Within r2SCAN, a neutral Al vacancy in MoCo$_{2}$Al (space group No. 123) (32-atom cell, from the pure elements) is found to have a defect formation energy of 3.52 eV.
Within r2SCAN, Si substituting for C in Ta4ZnC2P (space group P-6m2) (1 in 8) is found to have a density of states within about 0.4 eV of the Fermi level of 0.307 states/eV per atom.
ordered MgYRh$_{2}$Sn$_{1.5}$Si$_{0.5}$ (space group No. 8) was studied in HSE06, where its density of states within about 0.4 eV of the Fermi level equals 0.376 states/eV per atom.
Within r2SCAN+D3(BJ)-ATM, a (010)-oriented ordered GaP$_{0.6}$As$_{0.4}$ surface (space group No. 8) (7.8 Å film) (remark: doubtful: it includes the strain energy of another functional's geometry) is found to have a surface energy of 0.93 J/m2.
Within PET-OMat-S (machine-learned potential), Fe$_{13}$Ir$_{3}$ (space group No. 123) is found to have an energy of formation of -0.03 eV/atom.
Within HSE06, a (10$\bar{1}$0)-oriented Zr$_{2}$Ta$_{3}$Ir surface (space group No. 194) (4.8 Å film) is found to have a work function of 3.75 eV.
TiRhPtZn (space group No. 119) was studied in AM05, where its density of states within about 0.2 eV of the Fermi level equals 0.344 states/eV per atom and its mean Fermi velocity equals 5.841 10⁵ m/s.
a (11$\bar{2}$0)-oriented RhNiCu$_{2}$ surface (space group No. 166) (6.4 Å film) was studied in HSE06, where its calculated band gap equals 0.00 eV.
a (100)-oriented Ba$_{2}$CoB$_{2}$O$_{6}$ surface (space group No. 12) (12.5 Å film) was studied in r2SCAN (remark: not the ground state), where its ionization energy equals 3.19 eV.
Within AM05, CaNi$_{2}$Cu$_{4}$ (space group No. 139) is found to have a density of states within about 0.4 eV of the Fermi level of 0.664 states/eV per atom.
Within PBEsol, Na$_{2}$PdCrF$_{7}$ (space group No. 74) is found to have a volume of 13.1 Å³/atom.
Nb$_{14}$MoIn (space group No. 123) was studied in r2SCAN, where its lattice constant a equals 6.611 Å and its lattice constant c equals 6.612 Å.
a (101)-oriented Nb$_{3}$B$_{2}$ surface (space group No. 127) (5.8 Å film) was studied in r2SCAN, where its mean distance to the nearest neighbour equals 2.151 Å, its distance between the film's outermost nuclei equals 5.037 Å and its shortest distance between two atoms equals 1.770 Å.
Ti6CN2O3 (space group C2/m) was studied in r2SCAN, where its density of states within about 0.4 eV of the Fermi level equals 0.403 states/eV per atom.
Ti$_{2}$PtCuAl$_{2}$ (space group No. 187) was studied in PET-OMAD-S (machine-learned potential) (remark: without LO-TO splitting), where its top optical phonon equals 360 cm-1.
Within PET-OMAD-S (machine-learned potential), a (010)-oriented PdAg$_{5}$ surface (space group No. 65) (12.0 Å film) is found to have a surface energy of 1.14 J/m2.